Q: What does DFT (LDA) give for Ti3Mo2Al in P4/mmm?
A: The density of states within about 0.2 eV of the Fermi level is 1.045 states/eV per atom.

Task: estimate the DFT-PBEsol result for Zn4Ag5W in P4/mmm.
Answer: density of states within about 0.2 eV of the Fermi level 0.365 states/eV per atom

Q: What does HSE12s+SOC give for Hf3Zr3PtLi in R3?
A: The density of states within about 0.2 eV of the Fermi level is 0.879 states/eV per atom.

Q: What does DFT-r2SCAN give for InAuNi in Imma (-0.8% uniaxial strain parallel to [010])?
A: The density of states within about 0.2 eV of the Fermi level is 0.448 states/eV per atom, the energy relative to the unstrained cell is 0.313 meV/atom and the uniaxial stress, positive in tension is -0.559 GPa.

Q: What does DFT-r2SCAN give for Al3Ti2Hf2 in P6/mmm (+1.5% uniaxial strain parallel to [1-100])?
A: The density of states within about 0.2 eV of the Fermi level is 0.435 states/eV per atom, the energy relative to the unstrained cell is 2.657 meV/atom and the uniaxial stress, positive in tension is 3.401 GPa.

Q: What does DFT-r2SCAN give for Li2Co5Fe in I4/mmm (-0.8% uniaxial strain parallel to [100])?
A: The density of states within about 0.2 eV of the Fermi level is 0.786 states/eV per atom, the spin polarisation near the Fermi level is -70.50 % and the largest spin moment on one atom is 2.737 μB.

Q: What does DFT-PBEsol give for InB3N3P in Amm2 (under an applied pressure of 4 GPa)?
A: The density of states within about 0.2 eV of the Fermi level is 0.332 states/eV per atom.

Q: What does DFT-PBEsol give for VAg3 in I4/mmm (remark: not the ground state)?
A: The density of states within about 0.2 eV of the Fermi level is 1.208 states/eV per atom, the mean Fermi velocity is 2.040 10⁵ m/s, the spin polarisation near the Fermi level is 55.65 %, the largest spin moment on one atom is 2.285 μB, the magnetocrystalline anisotropy (positive for an easy axis) is 0.025 meV/atom and the magnetocrystalline anisotropy per volume (positive for an easy axis) is 0.242 MJ/m³.

Q: What does r2SCAN+rVV10 give for Ni2VSe6 in C2/m (with the lattice vectors of VNi2Te6)?
A: The density of states within about 0.2 eV of the Fermi level is 0.448 states/eV per atom, the spin polarisation near the Fermi level is 39.43 % and the largest spin moment on one atom is 1.747 μB.

Q: What does GAM give for Cu2Ni3Ru in P3m1?
A: The density of states within about 0.2 eV of the Fermi level is 1.234 states/eV per atom, the spin polarisation near the Fermi level is -45.84 % and the largest spin moment on one atom is 0.713 μB.

Q: What does DFT-r2SCAN give for Sc4GeTe3 in Pm-3m?
A: The density of states within about 0.2 eV of the Fermi level is 0.466 states/eV per atom, the shear modulus (Hill average) is 43.06 GPa, the Young's modulus (Hill average) is 107.7 GPa, the elastic constant C11 is 171.9 GPa, the elastic constant C12 is 22.09 GPa and the elastic constant C44 is 29.20 GPa.

Q: What does DFT (LDA) give for YNi2B2C in I4/mmm?
A: The density of states within about 0.2 eV of the Fermi level is 0.493 states/eV per atom.